Calculations on In2Al5As6Sb [R3m] (+1.5% uniaxial strain along [1-100]) with HSE06 yield a calculated bandgap energy of 0.30 eV.